Simulation summary

Calculations on a surface Ru atom (bonded to H and 9 Ru, and to Se of the adsorbate; 0.1 Å above the adsorbate-free surface's top heavy atom; one of 2 alike) beside reacted H2Se (split into Se (on Ru) and 2 × H (on Ru)) on Ru(0001) (clean surface) (θ = 0.99 nm⁻²) with r2SCAN+rVV10 (remark: other products may be lower) yield a bonded Ru–H distance of 1.83 Å, a shortest Ru–Ru bond length of 2.62 Å, a longest Ru–Ru bond length of 2.77 Å and a d(Ru–Se_ads) of 2.45 Å.
Calculations on a surface Ru atom (bonded to H, 6 Al and 4 Ru; level with the adsorbate-free surface's top heavy atom) beside intact adsorbed HfCp(NMe2)3 on pristine RuAl (110) facet (θ = 1.00 nm⁻²) with r2SCAN+rVV10 (remark: partly dissociated, with a bond stretched by over 18%; at best metastable, as a reacted form is lower) yield a bonded Ru–H distance of 2.07 Å, a minimum bond distance r_min(Ru–Al) of 2.57 Å, a largest bonded Ru–Al distance of 2.62 Å, a shortest Ru–Ru bond length of 2.88 Å and a longest Ru–Ru bond length of 3.01 Å.